Simulation summary

r²SCAN+U gives the (0001) face of NiGeTeO₆ in No. 149 an ionization energy of 7.23 eV.
PBEsol, with independent particles predicts that MgZr8 in I4/mmm (gap: HSE06) has a thickness for an optical density of 3 at 193 nm of 63 nm, a film's refractive index n at 193 nm of 0.80 and a film's extinction coefficient k at 193 nm of 1.82.
r²SCAN+rVV10 predicts that Hf₃LiSe₆ in No. 164 has a volume of 22.9 Å³/atom.
r²SCAN+rVV10 predicts that Cu₂TeSe₂ in No. 12 has a ratio of the second-greatest to the greatest of the three principal plasma energies of 0.82, a share of sunlight that a flat surface absorbs of 47 %, a transmittance of daylight through a film 200 nm thick of 0.00 %, a plasmonic quality −ε1/ε2 at 555 nm of 0.45, a reflectance at 555 nm of 55 % and a contrast of the reflectance between polarisations at 555 nm of 52 points.